Simulation summary

r²SCAN predicts that Mo3GaB3 (space group Imm2) (remark: doubtful: the cell and its end members may not have kept one structure) has an energy of mixing from Mo3B4 and Mo3Ga4 in the Immm structure of 26.47 meV/atom.